When monoclinic Pt3AuB in C2/m is calculated with r2SCAN, the ρλ along the worst axis is 15.0 ×10⁻¹⁶ Ω m².